Calculated properties

With PBEsol, we obtain for MgSnO3 (space group Cmcm) a minimum optical phonon frequency ω_min at the Γ point (imaginary modes negative) of -65.93 cm⁻¹. Calculations on C11b Ti2Pd (+1.5% biaxial strain in the (110) plane, other dimensions held) with PET-MAD-S 1.6 (machine-learned potential) (remark: without LO-TO splitting) yield a maximum zone-center phonon frequency (no LO-TO splitting) of 302 cm⁻¹.